Calculated properties

## 8-cation-layer unsupported (100) slab of anatase TiO2 (space group I41/amd), 2×1 cell, with 2 × (3 O replaced by 2 N) on each face per 72 Å² cell
r2SCAN+rVV10 results
remark: not checked against measurements
surface energy per unit area (mean of both faces, relative to the crystal and free NH3 and H2O at 0 K): 3.17 J/m2
energy to replace 3 O of the bare film with 2 N, using NH3 and producing H2O (negative if favored): 4.950 eV
size of the vacuum-level shift from one face to the other: 0.00 eV
ionisation potential shift relative to the clean slab (measured from the bulk valence band maximum, averaged over the two faces): -0.65 eV